[r2SCAN meta-GGA] RbCuGeS3 (space group P4cc), temperature: 300: four-phonon scattering rate of heat-carrying phonons normalized to their total rate at 300 K (Boltzmann equation, r2SCAN functional) = 15.8 %, phonon MFP at 50% of cumulative κL at 300 K from the Boltzmann transport equation with r2SCAN = 4.9 nm
[perturbation theory (r²SCAN)] La3BiO7 (space group Cmcm, no. 63), temperature: 900, bands: hse06, carriers: electrons, doping: 19: high-frequency dielectric constant used as input to AMSET = 4.6